Calculated properties

r2SCAN on r2SCAN+rVV10 geometries run on polar o-phase (Pca21) ZrO₂ (101) film with 8 layers of metal ions and vacuum on both sides, polar c axis, in-plane lattice parameters relaxed, as-cut surface areas, clean surfaces, faces labeled by the as-cut polarization (remark: not checked against measurements; the film left that phase as it relaxed, and what it became depends on the search) finished: slab energy in excess of the bulk crystal divided by the total area of both surfaces = 1.798 J/m², ΔE vs. bulk monoclinic (P21/c) = 570.1 meV per cation, vacuum level on the side the polarization points toward minus that on the opposite side = -1.05 eV
one-shot HSE06 on r2SCAN+rVV10 orbitals and geometries run on a free-standing (111) film of 5 cation layers cut from polar orthorhombic (Pca21) Hf0.5Zr0.5O2, polar axis c, Hf and Zr in alternate planes, at -3% biaxial strain, bare, faces named by its polarization as cut (remark: not checked against measurements; the film left that phase as it relaxed, and what it became depends on the search) finished: (E_slab − N·E_bulk)/(2A), with E_bulk at the same strain as the slab = 1.015 J/m², ΔE vs. unstrained bulk m-phase (P21/c) = 418.3 meV per cation
r2SCAN+rVV10 run on polar o-phase (Pca21) HfO₂ (001) film with 6 layers of metal ions and vacuum on both sides, polar c axis, -3% in-plane biaxial strain, unpassivated, face labels refer to the polarization before relaxation (remark: not checked against measurements; the film left that phase as it relaxed, and what it became depends on the search) finished: (E_slab − N·E_bulk)/(2A), with E_bulk at the same strain as the slab = 1.873 J/m², ΔE vs. unstrained bulk m-phase (P21/c) = 626.2 meV per cation, vacuum level on the side the polarization points toward minus that on the opposite side = -0.01 eV